Computed values

crystal; space group; theory; remark; magnetic moment per atom [μ_B/atom]
Li2LaCu; F-43m; GGA-PBEsol; -; 0.00
PtHg2I6; P-1; vdW-DF3-opt2; -; 0.00
ordered K0.75Li2.25Bi; Pm-3m; r²SCAN+rVV10; -; 0.00
FeLa3O5; C2/m; r²SCAN+U; the magnetic order is undecided; 0.00
AuLi4Cl5; P-1; r²SCANh; -; 0.00
CuAs2O3Cl; P6mm; r²SCAN+rVV10; -; 0.00
KBaNb2O6; P4/mmm; r²SCAN; -; 0.00
InAuTh; P63mc; GGA-PBE; -; 0.00
Co4Zr3Sc; Im-3m; r²SCAN; -; 0.40
MnWSi; Cmcm; r²SCAN; -; 0.00
Ti3MnO6; C2/c; r²SCAN+U; -; 0.00
Zn2Ba; C2/m; r²SCAN; -; 0.00
Chevrel-phase Mo6PbSe6S2; -; r²SCAN; -; 0.00
HfThTe5; P21/m; r²SCAN+rVV10; -; 0.00
FrRaBiThO6; P4/nmm; r²SCAN; -; 0.00
ScZrBr4F2; Cmmm; r²SCAN+rVV10; -; 0.00